{"compound": "Rh/Rh(111), single adatom at a B-type step with alternating Rh and Zn edge atoms", "method": "transition-state theory on RPBE with PBEsol's prefactor", "remark": "the same calculation in r2SCAN+rVV10 missed its lab check on barriers; the adatom is metastable, as it's lower once it enters or rearranges the surface; the added element's arrangement is assumed", "edge-diffusion jump rate per path along the base of the step at 25 °C [s⁻¹]": 1400, "edge-diffusion jump rate per path along the base of the step at 100 °C [s⁻¹]": 94000, "edge-diffusion jump rate per path along the base of the step at 250 °C [s⁻¹]": 1.1e+07, "edge-diffusion jump rate per path along the base of the step at 400 °C [s⁻¹]": 1.6e+08}
{"compound": "single Ru adatom at a square-microfaceted A step of Ru(0001) whose edge has Sb in every third site", "method": "transition-state theory on r2SCAN+rVV10 with PBEsol's prefactor", "remark": "this method missed its lab check on barriers; the adatom is metastable, as it's lower once it enters or rearranges the surface; functionals disagree on its spin; the slab's magnetism may be an artefact; the added element's arrangement is assumed", "edge-diffusion jump rate per path along the base of the step at 25 °C [s⁻¹]": 7.3e-11, "edge-diffusion jump rate per path along the base of the step at 100 °C [s⁻¹]": 3e-06, "edge-diffusion jump rate per path along the base of the step at 250 °C [s⁻¹]": 0.55, "edge-diffusion jump rate per path along the base of the step at 400 °C [s⁻¹]": 450}
{"compound": "a single Cu adatom at a B step (with a triangular microfacet), with Ag in every second site of its edge, of Cu(111)", "method": "transition-state theory on PBEsol with r2SCAN+rVV10's prefactor", "remark": "the same calculation in r2SCAN+rVV10 missed its lab check on barriers; the adatom is metastable, as it's lower once it enters or rearranges the surface; the added element's arrangement is assumed", "edge-diffusion jump rate per path along the base of the step at 25 °C [s⁻¹]": 1100, "edge-diffusion jump rate per path along the base of the step at 100 °C [s⁻¹]": 85000, "edge-diffusion jump rate per path along the base of the step at 250 °C [s⁻¹]": 1.2e+07, "edge-diffusion jump rate per path along the base of the step at 400 °C [s⁻¹]": 1.8e+08}
{"compound": "one adsorbed Ir atom at an A-type step (square microfacet) of Ir(111) with an alternating Ir–Si step edge", "method": "transition-state theory on RPBE with r2SCAN+rVV10's prefactor", "remark": "the same calculation in r2SCAN+rVV10 missed its lab check on barriers; the added element's arrangement is assumed", "edge-diffusion jump rate per path along the base of the step at 25 °C [s⁻¹]": 3.5e-09, "edge-diffusion jump rate per path along the base of the step at 100 °C [s⁻¹]": 5.7e-05, "edge-diffusion jump rate per path along the base of the step at 250 °C [s⁻¹]": 3.6, "edge-diffusion jump rate per path along the base of the step at 400 °C [s⁻¹]": 1600}